Computed values

Compound	Symmetry	System	Theory	Remark	Result
zincblende AsIn	No. 216	beryllium incorporated on the indium sublattice (BeIn), charge state -1, free-carrier scattering neglected, defect concentration 1 × 10²⁰ cm⁻³, T = 300 K, RTA	r²SCAN + T-matrix and Boltzmann transport	this method missed its lab check on dopants that give free carriers; the defect's scattering is probably a little low; the host's gap nearly or wholly closes in this functional	frequency at which the cumulative κ_L reaches 50% of its total 0.97 THz; phonon mean free path at 50% cumulative thermal conductivity 400 nm
AlRu	No. 221	free-standing 1.2 nm diameter [110] nanowire, Al18Ru18 per period, 36 atoms in total	PBEsol on rescaled r²SCAN geometries	not checked against measurements	E − E_bulk per atom at 0 K 0.805 eV/atom; excess energy normalized by the nominal surface area at 0 K 2.93 J m-2
the reaction CH2CHO* + O* → CH2CO* + OH* on Ir(111)	-	-	rev-vdW-DF2	this method missed its lab check; a lower path, on which other bonds change too, may exist	barrier height from the separately adsorbed reactants 1.36 eV
SnSe2 bilayer with antiparallel layers shifting laterally from AbC AcB to AbC BaC stacking order	-	ε_xx = ε_yy = +2%, atomic planes listed from the bottom, A/B/C for anions and a/b/c for cations	HSE06-D3(BJ) on r²SCAN+rVV10 geometries	not checked against measurements	change in the electrostatic potential rise from the vacuum below to the vacuum above -42.3 mV; half the magnitude of the change in 2D out-of-plane polarization on switching 0.187 pC/m
SiCl2F2 adsorbate on the Ni/Si-terminated NiSi(111) facet	-	-	detailed balance with unit sticking on r²SCAN+rVV10//rev-vdW-DF2	the same calculation in rev-vdW-DF2 missed its lab check on binding energies	desorption rate constant at 200 °C, log10(k/s⁻¹) 12.7; desorption rate constant at 300 °C, log10(k/s⁻¹) 13.2; desorption rate constant at 400 °C, log10(k/s⁻¹) 13.5
outward diffusion of C at the Ru/Si-terminated CsCl-type RuSi(110) surface	-	1.4 at./nm² of C, subsurface-to-surface migration between the most stable sites, starting depth up to 2.15 Å	RPBE on rescaled rev-vdW-DF2 geometries	not checked against measurements	overall barrier height excluding zero-point energy 0.18 eV
CHC adsorbed on Mo(111)	-	-	optB88-vdW//rev-vdW-DF2	the same calculation in rev-vdW-DF2 missed its lab check	ΔE_form (ref. CH4(g) and H2(g)) 1.42 eV
an N dangling bond (backed by three Ga) near the interface of SiO2 on GaN(1-100)	-	1.0 Å into the GaN from interface 1	hybrid DFT (HSE06)	one site in one model	net spin moment, q = -1 0.00 Bohr magnetons; shortest interatomic distance from the N atom to a bonded neighbour, Ga, charge state -1 1.846 Å; IAO charge on the nitrogen atom (q = -1) -0.92 e